DFT results

[r2SCAN+rVV10] yttrium indium nitride (YIn11N12) (Pmc21, #26): volume = 15.7 Å³/atom
[DFT-r2SCAN] MnSiN2(320) surface (Pna21, #33) (remark: may be polar): surface energy = 2.12 J/m2